According to r²SCAN ΔSCF on r²SCAN+rVV10 geometries, a surface Hf atom (bonded to 6 O, and to Br of the adsorbate; 3.1 Å below the adsorbate-free surface's top heavy atom) beside intact adsorbed SiBr4 on a-HfO2 with OH coverage of 6.7 nm⁻² (0.84 nm⁻² coverage) (remark: its lab check passed, but had no case like this; one small patch, and a learned potential made the glass; its calibration, in a metal, may not carry over; at best metastable, as a reacted form is lower; less sure for a transition metal in a compound) has an E_B(Hf 4f7/2) (adsorbate-free surface E_vac = 0, calibrated to one experimental line) of 21.03 eV.